With EAM (force field), we obtain for Au3Pt2 [#166] ((0001) in-plane biaxial strain of -2%) a lowest zone-centre optic mode frequency (negative when imaginary) of 26.87 cm⁻¹.